We ran r2SCAN+rVV10 on Pnma CaSnO3(010) on P-4m2 AlInAs2(100) [zincblende (110)], fit 3 and found that its work of separation is 1.67 J/m², its shortest distance across is 1.72 Å and its interface dipole is -0.730 eV.
We ran r2SCAN on La on Si(110) and found that its interface energy is -1.72 J/m².
We ran r2SCAN+rVV10 with HSE06 band edges on I41md NbAs(101) on C2/m CuNbO3(110) (remark: this method failed a lab check: a barrier's change between two metals on one substrate) and found that its electron barrier is 0.472 eV and its hole barrier is 1.77 eV.
When a film of MgO(100) [Fm$\bar{3}$m] on MoTe$_{2}$(0001) [P6$_{3}$/mmc] is calculated with r2SCAN+rVV10, the work of separation is 0.419 J/m², the shortest distance across is 3.25 Å and the interface dipole is -0.0145 eV.
When the Au(111)–LaAlO$_{3}$(11$\bar{2}$0) interface is calculated with r2SCAN+rVV10 with HSE06 band edges, the electron barrier is 2.12 eV.
We ran r2SCAN+rVV10 on a film of Ta$_{2}$C(0001) [P$\bar{3}$m1] on LiPd(0001) [P$\bar{6}$m2] and found that its work of separation is 4.35 J/m², its shortest distance across is 2.53 Å and its contact potential is -0.183 eV.
When In0.3125Ga0.6875As/Al0.9375Ga0.0625As0.9375Sb0.0625 on GaAs(001) is calculated with HSE06+SOC, the electron barrier from the first layer into the second is 0.412 eV, the hole barrier from the first layer into the second is 0.497 eV, the theoretical first layer's gap is 0.878 eV and the theoretical second layer's gap is 1.79 eV.
When a film of ZrSi$_{2}$(001) [Cmcm] on TiO$_{2}$(112) [I4$_{1}$/amd] is calculated with r2SCAN+rVV10 (remark: this method failed a lab check: work of separation), the work of separation is 1.17 J/m².
We ran r2SCAN+rVV10 on a film of V(110) [Im$\bar{3}$m] on W(110) [Im$\bar{3}$m] and found that its work of separation is 5.97 J/m², its shortest distance across is 2.49 Å and its contact potential is 0.00828 eV.
When the junction between Al$_{0.1875}$Ga$_{0.8125}$N and In$_{0.25}$Al$_{0.3125}$Ga$_{0.4375}$N grown on Al$_{0.1875}$Ga$_{0.8125}$N(10$\bar{1}$0) is calculated with HSE06+SOC, the electron barrier from the first layer into the second is -0.497 eV, the theoretical first layer's gap is 3.62 eV and the theoretical second layer's gap is 3.04 eV.
We ran r2SCAN+rVV10 on a film of TiSi$_{2}$(111) [Fddd] on AuZn(100) [Pm$\bar{3}$m], coincidence cell 2 and found that its work of separation is 2.16 J/m², its shortest distance across is 2.37 Å and its contact potential is -0.317 eV.
When NbBO$_{4}$(100) [I4$_{1}$/amd] deposited on CuInS$_{2}$(101) [I$\bar{4}$2d] is calculated with r2SCAN+rVV10 with HSE06 band edges, the valence offset (film less substrate) is -2.88 eV and the conduction offset (film less substrate) is 0.231 eV.
When β-Al1.5Ga0.5O3/β-Al1.5In0.25Ga0.25O3 on β-AlGaO3(−201) is calculated with a dielectric-dependent hybrid+SOC, the electron barrier from the first layer into the second is -0.255 eV, the theoretical first layer's gap is 6.93 eV and the theoretical second layer's gap is 6.39 eV.
We ran r2SCAN+rVV10 with HSE06 band edges on Cmcm SrSn(010) on I-42d CdSiAs2(110) (remark: this method failed a lab check: a barrier's change between two metals on one substrate) and found that its electron barrier is 1.12 eV and its hole barrier is 0.330 eV.
We ran r2SCAN+rVV10 with HSE06 band edges on CaS(100) [Fm$\bar{3}$m] deposited on Th$_{2}$N$_{2}$Te(102) [I4/mmm] and found that its valence offset (film less substrate) is -1.76 eV and its conduction offset (film less substrate) is -0.406 eV.
When P63/mmc C(0001) on Fm-3m Cu(110), fit 4 is calculated with r2SCAN+rVV10, the work of separation is 0.537 J/m², the shortest distance across is 2.45 Å and the contact potential is -0.0965 eV.
When ScPd$_{3}$(100) [Pm$\bar{3}$m]/BN(100) [F$\bar{4}$3m] is calculated with r2SCAN+rVV10 with HSE06 band edges (remark: this method failed a lab check: a barrier's change between two metals on one substrate), the electron barrier is 2.74 eV and the hole barrier is 3.06 eV.
We ran r2SCAN+rVV10 on a film of W(110) [Im$\bar{3}$m] on Tl(10$\bar{1}$1) [P6$_{3}$/mmc] and found that its work of separation is 2.30 J/m², its shortest distance across is 2.92 Å and its contact potential is 1.30 eV.
When the (001) face of SrPd$_{2}$Si$_{2}$ [I4/mmm, No. 139] is calculated with r2SCAN, the work function is 1.6 eV.
When the junction between Si and Si$_{0.34375}$Ge$_{0.65625}$ grown on Si$_{0.5}$Ge$_{0.5}$(001) is calculated with HSE06+SOC, the electron barrier from the first layer into the second is 0.548 eV, the hole barrier from the first layer into the second is -0.430 eV, the theoretical first layer's gap is 0.793 eV and the theoretical second layer's gap is 0.911 eV.
We ran r2SCAN on Au3In2 [P-3m1] and found that its density is 12.85 g/cm³, its energy above competing phases is 7 meV/atom, its cohesive energy is 3.23 eV/atom and its states at Fermi level is 0.26 per eV per atom.
When a film of SrCO$_{3}$(001) [Pnma] on AgInTe$_{2}$(110) [I$\bar{4}$2d] is calculated with r2SCAN+rVV10, the work of separation is 0.234 J/m², the shortest distance across is 2.17 Å and the interface dipole is -1.23 eV.
When a film of Fe$_{3}$Al$_{2}$Si$_{4}$(010) [Cmcm] on PbSe(110) [Fm$\bar{3}$m] is calculated with r2SCAN+rVV10, the shortest distance across is 2.37 Å and the interface dipole is -0.0533 eV.
We ran r2SCAN+rVV10 with HSE06 band edges on Ta$_{5}$Si$_{3}$(101) [I4/mcm]/CuInTe$_{2}$(110) [I$\bar{4}$2d], coincidence cell 2 (remark: this method failed a lab check: a barrier's change between two metals on one substrate) and found that its electron barrier is 0.388 eV and its hole barrier is 0.443 eV.
When Fm-3m LaH2(111) on P41212 TeO2(110) is calculated with r2SCAN+rVV10, the shortest distance across is 2.31 Å and the interface dipole is -0.183 eV.
We ran r2SCAN+rVV10 on a film of PtSi(100) [Pnma] on YZn(100) [Pm$\bar{3}$m] and found that its work of separation is 3.61 J/m², its shortest distance across is 2.74 Å and its contact potential is 1.97 eV.
When AgBr(100) [Fm$\bar{3}$m] deposited on ScN(100) [Fm$\bar{3}$m] is calculated with r2SCAN+rVV10 with HSE06 band edges, the valence offset (film less substrate) is -0.697 eV and the conduction offset (film less substrate) is 0.323 eV.
When CsCl(110) [Pm$\bar{3}$m] deposited on La$_{2}$SiO$_{5}$(010) [P2$_{1}$/c] is calculated with r2SCAN+rVV10 with HSE06 band edges, the valence offset (film less substrate) is -0.429 eV and the conduction offset (film less substrate) is -0.0828 eV.
When PbBi$_{2}$S$_{4}$(001) [Pnma] deposited on CuInSe$_{2}$(110) [I$\bar{4}$2d] is calculated with r2SCAN+rVV10 with HSE06 band edges, the valence offset (film less substrate) is -0.838 eV and the conduction offset (film less substrate) is -0.297 eV.
When Fm-3m TiN(100) on P4/nmm LaOF(101), fit 2 is calculated with r2SCAN+rVV10, the shortest distance across is 2.06 Å and the interface dipole is 0.448 eV.
We ran r2SCAN+rVV10 on a film of Fe$_{2}$B(101) [I4/mcm] on TlBr(110) [Pm$\bar{3}$m] (remark: this method failed a lab check: work of separation) and found that its work of separation is 1.01 J/m².
We ran r2SCAN+rVV10 on a film of Mg(0001) [P6$_{3}$/mmc] on ZrSi$_{2}$(021) [Cmcm], coincidence cell 4 and found that its work of separation is 1.74 J/m², its shortest distance across is 2.51 Å and its contact potential is -1.03 eV.